{"formula": "atomic C adsorbed on Al/Cu-terminated θ-CuAl2(101)", "xc": "rev-vdW-DF2", "remark": "the surface itself rearranges", "shortest bond from adsorbate C to surface Al [Å]": 2.00, "shortest bond from adsorbate C to surface Cu [Å]": 2.33}
{"formula": "α-quartz SiO2", "sg": "P3221", "case": "C on Si's site next to N on O's site, in its lowest form at each charge", "xc": "HSE06", "remark": "not checked against measurements", "transition level above valence band (0/-1) [eV]": 3.92, "pressure coefficient of the transition level's height above the valence band (0/-1) [meV/GPa]": 36, "pressure coefficient of the transition level's depth below the conduction band (0/-1) [meV/GPa]": 69}
{"formula": "bilayer of a-HfO2 on top of a-In3GaZn2O8", "case": "In atom (bonded to 4 O at 2.06 to 2.35 Å and 1 In at 2.82 Å; 2.0 Å from the defect's centre; 3.8 Å into the amorphous In3GaZn2O8 from the interface) at an O vacancy (charge 0; 4.0 Å into the amorphous In3GaZn2O8 from the interface) in a stack", "xc": "HSE06", "remark": "one small model of the interface; includes a wider rearrangement of the stack; atoms move off their sites; the defect has rebonded away from its first site", "intrinsic-atomic-orbital (IAO) charge of In (ground state) [e]": 0.89}
{"formula": "Si(111), with one OH on each top Si atom", "case": "band of the symmetric Mo-O stretch of O bonded to Mo (one mode per cell) at the reacting site after the step O-H* + MoO2Cl2 → O-MoO2Cl* + HCl, 1.2 nm² cell", "xc": "PBEsol", "remark": "an idealized termination; the product may have lower forms", "mean length of the stretching bonds [Å]": 1.705}
{"formula": "wurtzite beryllium oxide", "case": "Ag at an interstitial site (Ag_i)", "xc": "DD-RSH-CAM", "remark": "a lower state may be missing; the guest may have taken a host atom's site; the carriers may be the host's own; less sure for a partly filled d or f shell; the host's gap may be too wide; this method missed its lab check", "transition level above valence band (+1/0) [eV]": 7.95, "transition level below conduction band (+1/0) [eV]": 3.71, "transition level above valence band (0/-1) [eV]": 8.55, "transition level below conduction band (0/-1) [eV]": 3.11}
{"formula": "4H-silicon carbide", "case": "Mg-P pair (MgSi–PC), 4H polytype, charge -1, C3v symmetry, local vibrational mode: the 2nd highest of 5, mostly of atoms other than the defect's Mg", "xc": "HSE06 at r2SCAN's lattice", "remark": "may lie within the host's longitudinal optical band", "harmonic wavenumber [cm-1]": 973}
{"formula": "beta-gallium oxide", "sg": "C2/m", "case": "substitutional Sr impurity at the Ga site (SrGa), S = 3/2 center of charge +2 and roughly Cs symmetry, on the Ga site coordinated by 6 O at 2.00 Å on average", "xc": "r2SCAN on HSE06 geometries", "remark": "a lower, rearranged state exists; a state with opposed spins is lower; the ground state is unsure", "net spin on all the Ga atoms [electrons]": -0.05, "net spin on all the O atoms [electrons]": 3.04, "net spin on all the Sr atoms [electrons]": 0.02}
{"formula": "amorphous In-Zn oxide (In:Zn = 5:1)", "case": "In atom (bonded to 6 O; 3.75 Å from the defect) at an O vacancy holding one H (charge -1; as H on metal; the missing O was bonded to 3 In; nearest metals In at 1.7 Å, In at 1.9 Å, In at 2.3 Å, Zn at 3.0 Å and In at 3.8 Å)", "xc": "r2SCAN", "remark": "not checked against measurements; a learned potential made the glass; it may ionize in a larger cell; metals trap two of the electrons, and in HSE06 such forms are almost never as stable as charge +1; without the cell's charged background, about 0.2 eV higher per unit of positive charge; with the core hole its sign may differ", "initial-state In 1s binding-energy shift (relative to its element's mean in the defect-free film) [eV]": 0.25, "initial-state In 1s binding-energy shift (relative to the same atom without the defect) [eV]": 0.00}